Crystal, Space group, Theory, Magnetic moment per atom [μB per atom]
BiSbCl2, #12, r2SCAN+D4, 0.0
CaTeBrF, #129, r2SCAN+rVV10, 0.0
SrKP, #194, r2SCAN+rVV10, 0.0
NbCsS2, #194, r2SCAN+rVV10, 0.0
ScCrSe2S, P-1, r2SCAN meta-GGA, 0.6
perovskite AlTi3N, -, r2SCAN+rVV10, 0.0
Ca3SiO, #62, r2SCAN+rVV10, 0.0
NbZnCl7, #1, r2SCAN+D4, 0.0